Relaxed structures from a DFT study of the aqueous cleavage of the Ge-Si bond of GeF3-SiH3 (a cluster model of SiGe) by HF2⁻; 3 further explicit waters

They can include metastable forms and fragments. Learned potentials proposed many of the starting structures.

An intermediate (5 F, 1 Ge, 10 H, 3 O and 1 Si atoms, charge -1, singlet), relaxed in B3LYP-D4 in a continuum of water:
20
pbc="F F F"
F -0.043 1.076 1.592
Ge -1.369 0.119 0.765
F -2.356 1.696 0.775
F -2.046 -0.425 2.374
Si -2.688 -1.079 -0.835
F 1.648 -0.278 -2.258
F -0.083 -1.319 0.77
O -0.382 1.055 -1.087
O 2.35 -1.038 -0.13
O 2.636 1.29 1.184
H -1.806 -1.578 -1.917
H -3.732 -0.197 -1.413
H -3.339 -2.232 -0.161
H 3.088 1.268 2.041
H 0.007 1.919 -0.876
H 2.017 -0.64 -1.314
H 1.466 -1.254 0.27
H 2.623 -0.216 0.362
H 0.335 0.55 -1.542
H 1.677 1.283 1.398
